Q: What does r²SCAN give for Ti$_2$Fe$_3$Al (P6$_3$/mmc, #194)?
A: The shortest Fe–Fe bond length is 2.35 angstrom, the shortest Fe–Al bond length is 2.46 angstrom and the shortest Ti–Fe bond length is 2.84 angstrom.

Task: estimate the r²SCAN+rVV10 result for Sr$_4$As$_2$Te (Fd$\bar{3}$m, #227).
Answer: shortest Sr–As bond length 3.10 angstrom and shortest Sr–Te bond length 3.24 angstrom